Calculated properties

crystal	case	method	remark	interatomic distance in the O–O bond [Å]	highest defect-mode frequency in the harmonic, fixed-host approximation [cm-1]	Bader charge averaged over those O atoms [e]
amorphous indium gallium zinc oxide (In:Ga:Zn = 3:2:1 in atomic ratio) with interstitial oxygen	charge 0, as a peroxide ion, with O bonded to In at 2.28 Å, In at 2.43 Å, In at 2.49 Å, and O bonded to In at 2.14 Å, In at 2.20 Å, In at 2.43 Å	r2SCAN	a learned potential made the glass	1.491	826	-0.72
interstitial O in amorphous In-Ga-Zn oxide (In:Ga:Zn = 2:1:2)	charge 0, as a peroxide ion, with O bonded to Zn at 2.10 Å, In at 2.20 Å, In at 2.23 Å, and O bonded to In at 2.30 Å, In at 2.41 Å, In at 2.44 Å	r2SCAN	a learned potential made the glass	1.474	841	-0.71